According to DFT-r2SCAN, Li<sub>3</sub>CeSb<sub>2</sub> in P-3m1, no. 164 has an energy above hull (E<sub>hull</sub>) of 0.0 meV per atom, an E<sub>coh</sub> of 3.30 eV/atom, a crystallographic density D<sub>x</sub> of 4.90 g/cc and a formation enthalpy with spin-orbit coupling of -0.997 eV/atom. At the r2SCAN+rVV10 level, Na2Pb3HfSe6 in C2/m shows an energy above hull (E<sub>hull</sub>) of 33 meV per atom, an E<sub>coh</sub> of 3.94 eV/atom, a crystallographic density D<sub>x</sub> of 6.95 g/cc and a formation enthalpy with spin-orbit coupling of -1.010 eV/atom. At the r2SCAN+rVV10 level, KTb(C<sub>2</sub>O<sub>4</sub>)(SO<sub>4</sub>)·H<sub>2</sub>O in P2<sub>1</sub>/c, no. 14 (remark: 4f levels left out) shows an energy above hull (E<sub>hull</sub>) of 15 meV per atom and a crystallographic density D<sub>x</sub> of 3.61 g/cc. According to r2SCAN+rVV10, RbTlCaBr<sub>4</sub> in I4mm, no. 107 has an energy above hull (E<sub>hull</sub>) of 69 meV per atom, an E<sub>coh</sub> of 3.41 eV/atom, a crystallographic density D<sub>x</sub> of 4.16 g/cc and a formation enthalpy with spin-orbit coupling of -1.760 eV/atom.